Computed values

Formula	Symmetry	Method	Result
CoRhPt2	P4mm	r2SCAN meta-GGA	unscreened Drude plasma energy 7.06 eV; lowest of the three principal unscreened plasma energies 5.81 eV; plasmonic quality factor −ε<sub>1</sub>/ε<sub>2</sub> at 633 nm 0.87; percentage of solar radiation absorbed by an opaque slab 24 %; daylight transmittance of a 10 nm film 17 %; hyperbolic spectral bandwidth Δ(ħω) 0.00 eV
Ca<sub>2</sub>Rh<sub>3</sub>Ir<sub>3</sub>B<sub>4</sub>	P2/m	r2SCAN meta-GGA	unscreened Drude plasma energy 3.96 eV; lowest of the three principal unscreened plasma energies 3.73 eV; lowest-energy plasmon 12.28 eV; percentage of solar radiation absorbed by an opaque slab 50 %; daylight transmittance of a 10 nm film 27 %; hyperbolic spectral bandwidth Δ(ħω) 0.00 eV
TiCuAu<sub>2</sub>	Pmmn	r2SCAN meta-GGA	unscreened Drude plasma energy 4.16 eV; lowest of the three principal unscreened plasma energies 3.51 eV; lowest-energy plasmon 11.10 eV; percentage of solar radiation absorbed by an opaque slab 44 %; daylight transmittance of a 10 nm film 29 %; hyperbolic spectral bandwidth Δ(ħω) 0.00 eV
Sb<sub>5</sub>Se	Imm2	r2SCAN+rVV10	unscreened Drude plasma energy 5.73 eV; lowest of the three principal unscreened plasma energies 2.57 eV; lowest-energy plasmon 16.32 eV; plasmonic quality factor −ε<sub>1</sub>/ε<sub>2</sub> at 633 nm 1.1; percentage of solar radiation absorbed by an opaque slab 21 %; daylight transmittance of a 10 nm film 16 %